Computed values

Calculations on cubic Ba2RuZnO6 (Fm-3m, No. 225) ([111] axis strained uniaxially by +2%) with CHGNet 0.3.0 (machine-learned potential) (remark: not the ground state) yield an E(ε) − E(0) of 2.097 meV/atom and a uniaxial tensile stress (negative in compression) of 2.495 GPa. Calculations on rhombohedral ordered In0.6Ga0.4As (R3m, No. 160) (+3% isotropic strain within the (0001) plane) with N12 yield an E(ε) − E(0) of 16.57 meV/atom and an average in-plane stress (σ_xx + σ_yy)/2 (tensile > 0) of 3.359 GPa.